Simulation summary

With r2SCAN, we obtain for an In atom (bonded to 5 O and 1 H; to 6 O without the defect; 1.93 Å from the defect) at an O vacancy holding one H (charge -1; as H on metal; the missing O was bonded to 1 In, 1 Ga and 1 Zn; nearest metals Zn at 1.6 Å, In at 2.0 Å, Ga at 2.5 Å, Zn at 3.1 Å and Zn at 3.5 Å) in amorphous phase of InGaZnO4 (270 K/ps quench) (remark: not checked against measurements; a learned potential made the glass; it may ionize in a larger cell; metals trap two of the electrons, and in HSE06 such forms are almost never as stable as charge +1; includes a lasting rearrangement of the glass; without the cell's charged background, about 0.2 eV higher per unit of positive charge; with the core hole its sign may differ) an In 1s binding energy shift without final-state effects, relative to the In average in the defect-free film of 0.22 eV and an initial-state chemical shift of the In 1s XPS binding energy from the same atom's defect-free value of 0.58 eV.